Formula  Symmetry  Case  Functional  Remark  Result
ordered W₀.₂₅Mo₀.₇₅S₂  No. 187  under biaxial strain of -1% in the (0001) plane  PBE+D3(BJ)  -  hole eff. mass (directional harmonic avg.) 0.771 m₀; elastic strain energy 3.429 meV/atom; avg. in-plane stress (+ = tension) -2.998 GPa
BiLiO₃  No. 167  at p = 5 GPa  PBEsol  doubtful  hole eff. mass (directional harmonic avg.) 2.434 m₀
ordered AlAs₀.₅Sb₀.₅  No. 156  -  PBEsol  doubtful: the gap is so narrow that the bands may be inverted  hole eff. mass (directional harmonic avg.) 0.219 m₀
VI2  P-3m1  -  r2SCAN  -  hole eff. mass (directional harmonic avg.) 1.746 m₀; highest spin moment of any atom 2.565 μ_B
PbTiO3  Pm-3m  at 5 GPa  LDA (VWN)  -  hole eff. mass (directional harmonic avg.) 0.392 m₀
SiSe₂  No. 122  -  PBEsol  doubtful  hole eff. mass (directional harmonic avg.) 0.470 m₀
AlLuLa₂O₆  No. 187  -  r2SCAN  -  hole eff. mass (directional harmonic avg.) 2.173 m₀
HfGe₃O₈  No. 65  -  PBE  -  hole eff. mass (directional harmonic avg.) 1.653 m₀
wurtzite BeS  -  -  LDA  -  hole eff. mass (directional harmonic avg.) 0.570 m₀
ordered Hf₀.₂₅Ti₀.₇₅O₂  No. 3  under biaxial strain of +2% in the (001) plane  r2SCAN  -  hole eff. mass (directional harmonic avg.) 1.811 m₀; avg. in-plane stress (+ = tension) 6.657 GPa
GaInS₃  No. 8  under biaxial strain of +1.5% in the (010) plane  LDA  -  hole eff. mass (directional harmonic avg.) 0.960 m₀; elastic strain energy 3.590 meV/atom; avg. in-plane stress (+ = tension) 1.956 GPa
Sb2S3  C2/m  -  PBE+D3(BJ)  -  hole eff. mass (directional harmonic avg.) 0.473 m₀